Calculated properties

Crystal; Space group; Case; observed; Method; Result
MgTaPt6; P4/mmm; -; -; EAM (force field); "elastic constant C44 50.46 GPa; VRH Poisson's ratio 0.423; speed of sound (longitudinal, polycrystalline) 3.501 km s⁻¹; speed of sound (shear waves, polycrystal) 1.277 km s⁻¹; Debye temperature derived from elastic moduli 172.1 K"
Bi2Hf2PdRu; I-42d; -; -; PET-MAD-S 1.6 (machine-learned potential); "elastic constant C44 40.09 GPa; VRH Poisson's ratio 0.355; speed of sound (longitudinal, polycrystalline) 3.815 km s⁻¹; speed of sound (shear waves, polycrystal) 1.811 km s⁻¹; Debye temperature derived from elastic moduli 217.0 K"
C3Si4Sn3; R3m; -; -; PET-OMat-S (machine-learned potential); "elastic constant C44 45.31 GPa; VRH Poisson's ratio 0.270; speed of sound (longitudinal, polycrystalline) 5.614 km s⁻¹; speed of sound (shear waves, polycrystal) 3.150 km s⁻¹; Debye temperature derived from elastic moduli 397.6 K"
In2GaAl2As5; I-4m2; on the lattice of In2GaAl2Sb5; -; PET-OMAD-S (machine-learned potential); "elastic constant C44 27.27 GPa; VRH Poisson's ratio 0.060; speed of sound (longitudinal, polycrystalline) 3.691 km s⁻¹; speed of sound (shear waves, polycrystal) 2.525 km s⁻¹; Debye temperature derived from elastic moduli 260.4 K"
L12 Ir3Ta; -; -; -; DFT (r2SCAN); "elastic constant C44 273.7 GPa; VRH Poisson's ratio 0.235; speed of sound (longitudinal, polycrystalline) 5.539 km s⁻¹; speed of sound (shear waves, polycrystal) 3.260 km s⁻¹; Debye temperature derived from elastic moduli 438.1 K"
rubidium germanium chloride (RbGeCl3); R-3; -; -; PET-OMat-S (machine-learned potential); "elastic constant C44 2.66 GPa; VRH Poisson's ratio 0.358"
RbBrF; I4/mmm; -; -; SevenNet-l3i5 (machine-learned potential); "elastic constant C44 4.31 GPa; VRH Poisson's ratio 0.325; speed of sound (longitudinal, polycrystalline) 2.794 km s⁻¹; speed of sound (shear waves, polycrystal) 1.424 km s⁻¹; Debye temperature derived from elastic moduli 155.4 K"
AlNi2V; Fm-3m; -; -; DFT (r2SCAN); "elastic constant C44 121.5 GPa; VRH Poisson's ratio 0.351"
ordered Si0.5Ge0.5; I-4; at the lattice parameters of SiSn; -; DFT (r2SCAN); "elastic constant C44 45.39 GPa; VRH Poisson's ratio -0.086; speed of sound (longitudinal, polycrystalline) 5.024 km s⁻¹; speed of sound (shear waves, polycrystal) 3.691 km s⁻¹; Debye temperature derived from elastic moduli 395.6 K"
Sc4HfTaCo6; I4/mmm; -; -; SevenNet-0 (machine-learned potential); "elastic constant C44 25.13 GPa; VRH Poisson's ratio 0.405; speed of sound (longitudinal, polycrystalline) 4.504 km s⁻¹; speed of sound (shear waves, polycrystal) 1.798 km s⁻¹; Debye temperature derived from elastic moduli 245.0 K"
TaNb2WC4; R3m; -; -; PET-OMAD-S (machine-learned potential); "elastic constant C44 182.4 GPa; VRH Poisson's ratio 0.294; speed of sound (longitudinal, polycrystalline) 6.535 km s⁻¹; speed of sound (shear waves, polycrystal) 3.527 km s⁻¹; Debye temperature derived from elastic moduli 530.0 K"
V3O; I-42m; -; -; PET-OMAD-S (machine-learned potential); "elastic constant C44 99.61 GPa; VRH Poisson's ratio 0.392; speed of sound (longitudinal, polycrystalline) 5.800 km s⁻¹; speed of sound (shear waves, polycrystal) 2.447 km s⁻¹; Debye temperature derived from elastic moduli 369.5 K"
Al4As3In2Sb3; P3m1; -; -; PET-OMAD-S+D3(BJ) (machine-learned potential); "elastic constant C44 22.91 GPa; VRH Poisson's ratio 0.303; empirical-model Hv 3.934 GPa; speed of sound (longitudinal, polycrystalline) 4.385 km s⁻¹; speed of sound (shear waves, polycrystal) 2.330 km s⁻¹; Debye temperature derived from elastic moduli 259.2 K"
Bi2S2Se; R3m; -; -; PET-OMAD-S+D3(BJ) (machine-learned potential); "elastic constant C44 34.06 GPa; VRH Poisson's ratio 0.274"
C2GaInLu2O2; P3m1; -; -; SevenNet-0+D3(BJ) (machine-learned potential); "elastic constant C44 27.64 GPa; VRH Poisson's ratio 0.359; speed of sound (longitudinal, polycrystalline) 4.957 km s⁻¹; speed of sound (shear waves, polycrystal) 2.324 km s⁻¹; Debye temperature derived from elastic moduli 323.0 K"
K2MgS4Sn; P-42m; -; -; SevenNet-l3i5 (machine-learned potential); "elastic constant C44 4.77 GPa; VRH Poisson's ratio 0.379"
VAs2; I4/mmm; -; -; PET-OMat-S (machine-learned potential); "elastic constant C44 58.02 GPa; VRH Poisson's ratio 0.295; speed of sound (longitudinal, polycrystalline) 5.104 km s⁻¹; speed of sound (shear waves, polycrystal) 2.754 km s⁻¹; Debye temperature derived from elastic moduli 366.8 K"
Al2Bi2Ca; P63/mmc; at the lattice parameters of CaIn2Bi2; -; DFT (PBEsol); "elastic constant C44 17.21 GPa; VRH Poisson's ratio 0.190; speed of sound (longitudinal, polycrystalline) 3.105 km s⁻¹; speed of sound (shear waves, polycrystal) 1.920 km s⁻¹; Debye temperature derived from elastic moduli 195.2 K"
Mo8Ta; I4/mmm; -; -; EAM (force field); "elastic constant C44 110.6 GPa; VRH Poisson's ratio 0.302; speed of sound (longitudinal, polycrystalline) 6.091 km s⁻¹; speed of sound (shear waves, polycrystal) 3.243 km s⁻¹; Debye temperature derived from elastic moduli 429.6 K"
PPbRb; P63mc; -; -; PET-MAD-S 1.6+D3(BJ) (machine-learned potential); "elastic constant C44 19.85 GPa; VRH Poisson's ratio 0.246; speed of sound (longitudinal, polycrystalline) 2.971 km s⁻¹; speed of sound (shear waves, polycrystal) 1.724 km s⁻¹; Debye temperature derived from elastic moduli 178.5 K"
IrCuNi2Al4; R-3m; -; -; PET-OMat-S (machine-learned potential); "elastic constant C44 58.54 GPa; VRH Poisson's ratio 0.314; speed of sound (longitudinal, polycrystalline) 5.691 km s⁻¹; speed of sound (shear waves, polycrystal) 2.962 km s⁻¹; Debye temperature derived from elastic moduli 421.7 K"
LuN2V; P63/mmc; at the lattice parameters of LuNbN2; -; DFT (r2SCAN); "elastic constant C44 100.9 GPa; VRH Poisson's ratio 0.196; speed of sound (longitudinal, polycrystalline) 5.954 km s⁻¹; speed of sound (shear waves, polycrystal) 3.662 km s⁻¹; Debye temperature derived from elastic moduli 529.9 K"
NiAgAl2; Fm-3m; -; -; hybrid DFT (HSE06); "elastic constant C44 74.37 GPa; VRH Poisson's ratio 0.354"
C5HfTi3W; R3m; -; -; PET-OMat-S (machine-learned potential); "elastic constant C44 191.9 GPa; VRH Poisson's ratio 0.223; speed of sound (longitudinal, polycrystalline) 7.567 km s⁻¹; speed of sound (shear waves, polycrystal) 4.518 km s⁻¹; Debye temperature derived from elastic moduli 675.7 K"
GaLaLi; P63/mmc; -; -; PET-OMAD-S (machine-learned potential); "elastic constant C44 10.91 GPa; VRH Poisson's ratio 0.319; speed of sound (longitudinal, polycrystalline) 3.485 km s⁻¹; speed of sound (shear waves, polycrystal) 1.798 km s⁻¹; Debye temperature derived from elastic moduli 213.2 K"
chalcopyrite silver aluminum selenide; I-42d; -; -; MACE-MPA-0 (machine-learned potential); "elastic constant C44 19.34 GPa; VRH Poisson's ratio 0.360; speed of sound (longitudinal, polycrystalline) 3.864 km s⁻¹; speed of sound (shear waves, polycrystal) 1.805 km s⁻¹; Debye temperature derived from elastic moduli 205.9 K"
CuLaOP; R-3m; -; -; MACE-MPA-0 (machine-learned potential); "elastic constant C44 46.12 GPa; VRH Poisson's ratio 0.316; speed of sound (longitudinal, polycrystalline) 5.459 km s⁻¹; speed of sound (shear waves, polycrystal) 2.829 km s⁻¹; Debye temperature derived from elastic moduli 363.2 K"
Cd2SeSn2Te3; R-3m; -; -; PET-OMAD-S (machine-learned potential); "elastic constant C44 27.06 GPa; VRH Poisson's ratio 0.333; speed of sound (longitudinal, polycrystalline) 3.302 km s⁻¹; speed of sound (shear waves, polycrystal) 1.653 km s⁻¹; Debye temperature derived from elastic moduli 182.7 K"
nickel (Ni); R-3m; -; "Ni (Fm-3m): longitudinal speed of sound = 5700 m/s (293 K), transverse speed of sound = 3 km/s (isotropic); Ni (fcc, Fm-3m): Poisson's ratio = 0.3 (298 K), Debye temperature = 390 K"; EAM (force field); "elastic constant C44 61.02 GPa; VRH Poisson's ratio 0.296; speed of sound (longitudinal, polycrystalline) 5.470 km s⁻¹; speed of sound (shear waves, polycrystal) 2.942 km s⁻¹; Debye temperature derived from elastic moduli 440.4 K"
AgCdCr4Se8; F-43m; -; -; DFT (PBEsol); "elastic constant C44 19.16 GPa; max. atomic spin moment m_s 2.838 Bohr magnetons; VRH Poisson's ratio 0.396; speed of sound (longitudinal, polycrystalline) 4.109 km s⁻¹; speed of sound (shear waves, polycrystal) 1.707 km s⁻¹; Debye temperature derived from elastic moduli 207.7 K"
Cd6Hg2Se5Te3; P3m1; -; -; PET-OMAD-S (machine-learned potential); "elastic constant C44 11.35 GPa; VRH Poisson's ratio 0.366; speed of sound (longitudinal, polycrystalline) 3.184 km s⁻¹; speed of sound (shear waves, polycrystal) 1.463 km s⁻¹; Debye temperature derived from elastic moduli 157.1 K"
BeIn2N4Si; I-42m; -; -; PET-OMat-S (machine-learned potential); "elastic constant C44 113.0 GPa; VRH Poisson's ratio 0.262; speed of sound (longitudinal, polycrystalline) 6.936 km s⁻¹; speed of sound (shear waves, polycrystal) 3.940 km s⁻¹; Debye temperature derived from elastic moduli 570.5 K"